DFT (LDA) gives Sn7GeS2Se4Te2 in I4mm (remark: doubtful: it includes the strain energy of another functional's geometry) an enthalpy of mixing ΔH_mix from the P4mm end members Sn₄SSe₂Te and Ge₄SSe₂Te of 12.90 meV/atom.